Crystal	System	Functional	Remark	Isotropic hyperfine coupling A_iso of the ⁷³Ge nucleus [MHz]	⁷³Ge axial hyperfine parameter b (defined by A∥ = a + 2b) [MHz]
diamond-cubic germanium	pair made of a lattice vacancy and a F interstitial, at the measured lattice, charge -1, spin 1, about Cs symmetry, nucleus: Ge with 4 Ge at 2.45 to 2.48 Å, 6.68 Å from the atom with the most spin, mean of 2 alike	r²SCAN on HSE06 geometries	the ground state is unsure; probably depends on the cell's size; the isotropic part lacks core polarization	-7.92	-0.54